{"formula": "C", "sg": "Fd-3m", "case": "interstitial B", "xc": "HSE06 hybrid DFT", "remark": "the guest may have taken a host atom's site", "distance between B and its nearest neighbor C in the 0 charge state [angstrom]": 1.57, "distance between B and its nearest neighbor C in the -1 charge state [angstrom]": 1.55, "distance between B and its nearest neighbor C in the -2 charge state [angstrom]": 1.55}
{"formula": "Si2CN4", "sg": "Aea2", "case": "B substituting for N (BN), on the 8b site with 1 C neighbours at a mean 1.21 Å", "xc": "DD-RSH-CAM", "distance between B and its nearest neighbor C in the -1 charge state [angstrom]": 1.36, "distance of the B atom from the lattice site, charge -1 [angstrom]": 0.15, "distance between B and its nearest neighbor C in the -2 charge state [angstrom]": 1.39, "distance of the B atom from the lattice site, charge -2 [angstrom]": 0.63}